Simulation summary

Within GW (G0W0 from r2SCAN), BaMgTaN3 [No. 63] is found to have a theoretical band gap of 2.79 eV. Within r2SCAN+U+rVV10, titanium trichloride (TiCl3) [No. 15] is found to have a mean Bader basin volume (Ti) of 9.5 Å³ and a mean Bader basin volume (Cl) of 29.0 Å³. C16H11F3O [No. 2] was studied in r2SCAN+rVV10, where its nearest neighbours (C–H) equals 1.08 Å, its nearest neighbours (C–O) equals 1.23 Å, its nearest neighbours (C–F) equals 1.33 Å and its nearest neighbours (C–C) equals 1.35 Å. MgCu5Au7 [No. 44] was studied in r²SCAN, where its colour CIELAB (L*) equals 85, its colour CIELAB (a*) equals 3, its colour CIELAB (b*) equals 9 and its colour CIELAB (C*) equals 10.